{"compound": "ZrMo4VN6", "space_group": "R3", "method": "LDA (VWN)", "average DOS within approximately ±0.4 eV of the Fermi level [states/eV per atom]": 0.572}
{"compound": "TiAgKRbOF5", "space_group": "#44", "method": "SevenNet-l3i5 (machine-learned potential)", "remark": "without LO-TO splitting", "highest phonon wavenumber at q = 0 (without LO–TO splitting) [cm⁻¹]": 868}